First-principles data

We ran r2SCAN+rVV10 on zinc incorporated on the cobalt sublattice (Zn_Co) in BaCo2Ge2 in No. 139 (Zn doping level: 10%) and found that its electronic density of states near the Fermi level (within about 0.4 eV) is 0.597 states/eV per atom.

We ran DFT (LDA) on a neutral zirconium-site vacancy (V_Zr) in Zr4InGe in No. 124 (pure-element reservoirs, 24-atom supercell) (remark: doubtful: it includes the strain energy of another functional's geometry) and found that its ΔEf is 3.7 eV.

We ran DFT (r2SCAN) on hafnium incorporated on the calcium sublattice (Hf_Ca) in CaV2O5 in No. 11 (on 1 of 4 sublattice sites) (remark: doubtful) and found that its substitution energy E_sub is 0.7 eV.

When selenium incorporated on the nickel sublattice (Se_Ni) in NiAl2O4 in No. 141 (on 1 of 4 sublattice sites) is calculated with DFT-PBEsol, the cell parameter a is 5.808 Å, the c lattice constant is 8.082 Å, the avg. dopant–NN distance (4 neighbors) is 2.116 Å and the ΔV/V (per-atom volumes) is 3.779 %.

When a neutral platinum-site vacancy (V_Pt) (12-fold site) in CaMg2Pt9 in No. 166 (pure-element reservoirs, 36-atom supercell) is calculated with PET-MAD-S 1.6 (machine-learned potential), the ΔEf is 0.8 eV.

When the (110) surface of HfNbMn2 in P4/mmm (4.3 Å film) is calculated with MVS, the electronic density of states near the Fermi level (within about 0.2 eV) is 0.919 states/eV per atom, the spin polarization near EF is -21.67 % and the largest local magnetic moment (spin contribution) is 2.953 Bohr magnetons.

We ran hybrid DFT (HSE06) on the (1 0 0) face of LuAgTe2 in No. 113 (13.7 Å thick layer) and found that its VBM depth below vacuum is 5.9 eV.

When gold incorporated on the nickel sublattice (Au_Ni) in CrPt2Ni in No. 119 (on 1 of 8 sublattice sites) is calculated with DFT-PBEsol, the electronic density of states near the Fermi level (within about 0.4 eV) is 1.171 states/eV per atom, the net spin magnetization integrated over the cell is 0.000 Bohr magnetons and the largest local magnetic moment (spin contribution) is 2.368 Bohr magnetons.

When SrNi2Zn3 in No. 63 is calculated with SevenNet-l3i5 (machine-learned potential), the G_VRH is 24.45 GPa, the Young's modulus (Voigt–Reuss–Hill average) is 66.26 GPa, the νH is 0.355, the polycrystalline longitudinal sound velocity is 4.134 km s⁻¹, the S-wave velocity of the polycrystalline material is 1.960 km s⁻¹ and the Debye temperature from elastic wave velocities is 253.2 K.

We ran hybrid DFT (HSE06) on the (11-20) surface of Cd2ZnSSe2 in P3m1 (10.3 Å film) and found that its computed band gap is 2.4 eV.

When neutral antisite aluminum on the nickel sublattice (Al_Ni) in Ti2PtNiCu2Al2 in No. 115 (32-atom host supercell) is calculated with DFT-PBEsol, the electronic density of states near the Fermi level (within about 0.4 eV) is 0.445 states/eV per atom.

We ran HLE17 on the (1 1 0) face of AgAt in No. 216 (9.4 Å thick layer) and found that its VBM depth below vacuum is 7.1 eV.